DFT results

According to DD-PBE0 on HSE06 geometries, substitutional vanadium on the indium site in c-In2O3 (charge +1, spin 1/2, on the In site with 6 O at a mean 2.19 Å, about C2 symmetry, nucleus: In with 6 O at 2.15 to 2.35 Å, 3.37 Å from the atom with the most spin, mean of 2 alike) has a quadrupole coupling eQVzz/h of ¹¹⁵In of 213 MHz and a net spin on the atom (in its Voronoi cell) of 0.002 electrons.